Computed values

At the r²SCAN+rVV10 level, a ferroelectric o-phase (Pca21) Hf₀.₅Zr₀.₅O₂ (001) layer between two grounded Ta-terminated TaN (111) contacts (8 cation planes thick, ordered alloy, rock-salt TaN strained to fit the film, abrupt single-domain model, polarization counted from cubic fluorite, with 1 O added for each outermost cation at its top interface, polarized away from the top interface) (remark: not checked against measurements) shows a zero-field P_z of the mid-film structure (cubic fluorite reference) of 62.5 μC/cm², a D (mid-film) of 64.9 μC/cm², a through-thickness strain in the middle of the film relative to bulk strained to the same in-plane lattice of -0.4 % and a mean out-of-plane polar cation–anion displacement δ_z in the bulk crystal of 0.29 Å.
At the r²SCAN+rVV10 level, a zero-bias junction of w-Al₀.₆₇Sc₀.₃₃N(0001) with Ti-terminated TiN(111) on both sides (8 cation planes thick, ordered alloy with zigzag chains of the rarer cation, rock-salt TiN strained to fit the film, single domain, with 1/3 O added for each outermost cation at its top interface, polarized away from the top interface) (remark: not checked against measurements; the electrode is strained by up to 5.6%; an interface reacted; carriers spilled into the film in r2SCAN+rVV10, so barriers and fields reflect a pinned band edge, not the interface) shows a P_z(mid-film structure) − P_z(layered hexagonal) at zero field of 116.7 μC/cm².
According to r²SCAN+rVV10, a shorted HfO₂-based FeCAP (Pca21 phase, (111) orientation) with Ni(111) electrodes (thickness 6 cation planes, fcc-Ni strained in plane to the ferroelectric, atomically sharp interfaces, monodomain, polarization with respect to the cubic fluorite phase) (remark: not checked against measurements) has a zero-field P_z of the mid-film structure (cubic fluorite reference) of 32.1 μC/cm², a D (mid-film) of 32.4 μC/cm², a through-thickness strain in the middle of the film relative to bulk strained to the same in-plane lattice of 0.0 % and a mean out-of-plane polar cation–anion displacement δ_z in the bulk crystal of 0.17 Å.
At the r²SCAN+rVV10 level, a ferroelectric Pca2_1 HfO₂(111) film sandwiched between Ru(0001) electrodes under short-circuit conditions (t = 8 cation layers, hcp Ru strained to film, monodomain, abrupt interfaces, P = 0 for cubic fluorite) (remark: not checked against measurements) shows a zero-field P_z of the mid-film structure (cubic fluorite reference) of 33.9 μC/cm², a D (mid-film) of 34.4 μC/cm², a through-thickness strain in the middle of the film relative to bulk strained to the same in-plane lattice of 0.0 % and a mean out-of-plane polar cation–anion displacement δ_z in the bulk crystal of 0.17 Å.
At the r²SCAN+rVV10 level, a ferroelectric Pca2_1 Hf₀.₅Zr₀.₅O₂(001) film sandwiched between W(110) electrodes under short-circuit conditions (8 cation planes thick, ordered alloy, bcc W strained to fit the film, abrupt single-domain model, polarization counted from cubic fluorite, with Mo in place of all the outermost cations and 1 O added for each outermost cation at its top interface, polarized away from the top interface) (remark: not checked against measurements) shows a zero-field P_z of the mid-film structure (cubic fluorite reference) of 53.1 μC/cm², a through-thickness strain in the middle of the film relative to bulk strained to the same in-plane lattice of -0.1 % and a mean out-of-plane polar cation–anion displacement δ_z in the bulk crystal of 0.29 Å.
At the r²SCAN+rVV10 level, a shorted HfO₂-based FeCAP (Pca21 phase, (111) orientation) with Pd(111) electrodes (thickness 6 cation planes, fcc-Pd strained in plane to the ferroelectric, atomically sharp interfaces, monodomain, polarization with respect to the cubic fluorite phase) (remark: not checked against measurements) shows a zero-field P_z of the mid-film structure (cubic fluorite reference) of 30.2 μC/cm², a D (mid-film) of 29.7 μC/cm², a through-thickness strain in the middle of the film relative to bulk strained to the same in-plane lattice of 0.1 % and a mean out-of-plane polar cation–anion displacement δ_z in the bulk crystal of 0.17 Å.
According to r²SCAN+rVV10, a ferroelectric Pca2_1 Hf₀.₅Zr₀.₅O₂(111) film sandwiched between Ru(0001) electrodes under short-circuit conditions (6 cation planes thick, ordered alloy, hcp Ru strained to fit the film, abrupt single-domain model, polarization counted from cubic fluorite, with In in place of all the outermost cations and 1/2 O removed for each outermost cation at its top interface, polarized away from the top interface) (remark: not checked against measurements) has a zero-field P_z of the mid-film structure (cubic fluorite reference) of 24.2 μC/cm², a D (mid-film) of 22.1 μC/cm², a through-thickness strain in the middle of the film relative to bulk strained to the same in-plane lattice of 0.0 % and a mean out-of-plane polar cation–anion displacement δ_z in the bulk crystal of 0.17 Å.
At the r²SCAN+rVV10 level, a shorted HfO₂-based FeCAP (Pca21 phase, (111) orientation) with V(111) electrodes (body-centred cubic V strained onto a film of 6 cation planes, atomically abrupt contacts, single-domain state, zero of polarisation at cubic fluorite) (remark: not checked against measurements; an electrode reconstructed) shows a zero-field P_z of the mid-film structure (cubic fluorite reference) of 33.3 μC/cm², a D (mid-film) of 33.9 μC/cm² and a through-thickness strain in the middle of the film relative to bulk strained to the same in-plane lattice of 0.2 %.